First-principles data

orthorhombic MgGeN₂ / DFT-r2SCAN / hole effective mass (harmonic mean over directions) 0.630 m0